Simulation summary

compound  case  functional  remark  ⁶⁷Zn NQCC (C_Q) [MHz]
amorphous InGaZnO4 of low density (5.24 g/cm³)  Zn atom (bonded to 4 O at 1.91 to 2.04 Å), defect-free, quenched sample 1  LAK on r2SCAN geometries  such values missed their lab check; a learned potential made the glass  36.5